compound  space group  system  theory  remark  result
rocksalt-structured MgO/BeO superlattice with (001) interfaces  -  4 and 2 cation planes in turn, stress-free, space group Pmn21, pseudocubic axes a ≤ b  LDA  not checked against measurements; the rock-salt cell is probably only metastable  average a-axis polar displacement of magnesium atoms 0.117 Å; average b-axis polar displacement of magnesium atoms 0.117 Å; average polar displacement of Mg along c 0.000 Å; ionic polarisation (point-charge model, formal valences) 54.5 μC cm⁻²
gas-phase protolytic ligand exchange between TiF4 and HN(CH3)2 forming Ti(N(CH3)2)F3 and HF  -  -  transition-state theory with Eckart tunneling on PW6B95-D3(BJ)//ωB97X-D3(BJ)  the same calculation in ωB97M-V missed its lab check on rates  decadic logarithm of the reaction rate constant in cm³ per molecule per second at 100 °C in the high-pressure limit -22.7; decadic logarithm of the reaction rate constant in cm³ per molecule per second at 200 °C in the high-pressure limit -20.8; decadic logarithm of the reaction rate constant in cm³ per molecule per second at 300 °C in the high-pressure limit -19.5; decadic logarithm of the reaction rate constant in cm³ per molecule per second at 400 °C in the high-pressure limit -18.6
amorphous InGaZnO_x (In/Ga/Zn molar ratio 2/1/2)  -  In atom (bonded to 5 O at 2.10 to 2.25 Å), defect-free, quenched sample 1  r2SCAN with semicore states  such values missed their lab check, which had only other elements; a learned potential made the glass  ¹¹⁵In quadrupolar coupling constant C_Q 213 MHz
Al3Zr  I4/mmm  interstitial Al, Al-Al dumbbell on Al's site, oriented about ⟨001⟩, D023 structure  r2SCAN  -  relaxation volume in a 128-site supercell 19.5 Å³
t-ZrO2 (space group P42/nmc) with uncompensated vacancies on 6.25% of the O sublattice  -  stress-free, Zr32O60 cell  r2SCAN+rVV10  -  cell volume normalised by the number of cation sites 33.26 Å³
N dangling bond (backed by three Ga) near the interface of Si3N4 on the polar faces of GaN  -  0.9 Å into the GaN from interface 2, the N face, (000-1), of GaN against Si3N4, total charge 0, reaction: N-H + H′2 → N-H′ + HH′  r2SCAN+rVV10 + transition-state theory with a kT/h prefactor  one path at one site in one model; not checked against measurements  log10(k_forward [s⁻¹]), ZPE included, at 125 °C -13.1; log10(k_forward [s⁻¹]), ZPE included, at 400 °C -2.3; log10(k_reverse [s⁻¹]) at 125 °C, incl. ZPE -3.6; log10(k_reverse [s⁻¹]) at 400 °C, incl. ZPE 3.4
O interstitial in an electrode/dielectric/electrode stack of amorphous Al2O3 between TaN(001)  -  2.9 Å inside the electrode from interface 1, 8.0×10¹³ per cm²  HSE06  one site in one model; the defect moves or rebonds away from this site  charge state of the O atom by Bader charge partitioning -1.37 e
otherwise bare NiSi(010) slab (Pnma, with b the smallest lattice parameter) carrying 21.3 H adatoms per nm²  -  1.13 nm² cell  r2SCAN+rVV10  a rebuilt layer, which a real surface needn't reach; the starting surface has a lower form  mean Bader charge before modification of surface Si bonded to 1 H of the added atoms 0.29 e; post-modification mean Bader charge of surface Si bound to 1 added H 1.30 e; mean back-bond length before the modification step for surface silicon that takes up 1 added H (only bonds to nickel and silicon that remain intact) 2.372 Å; mean interatomic distance along the retained back-bonds between surface Si bound to 1 newly introduced H and its Ni and Si neighbours, following modification 2.331 Å